With SCAN, we obtain for Li4MgZn3As4 (space group No. 215) a mean atomic volume of 17.6 Å³/atom. With WC, we obtain for HfCuGe (space group No. 194) a density of states N(E) averaged over approximately E_F ± 0.2 eV of 0.355 states/eV per atom. With DFT-r2SCAN, we obtain for ZrSnO4 (space group I-4m2) a frequency of the lowest Γ-point optical mode (negative values denote imaginary frequencies) of 145.8 cm^-1, an isotropic average of the lattice thermal conductivity tensor at 300 K of 19.12 W/(m K), a κ_L perpendicular to c at 300 K of 22.79 W/(m K) and a mean κ_lat of the monoisotopic crystal at T = 300 K of 19.44 W/(m K). With WC, we obtain for PbCd4TeSe4 (space group No. 8) (remark: doubtful: it includes the strain energy of another functional's geometry) a formation energy per atom of -0.45 eV/atom.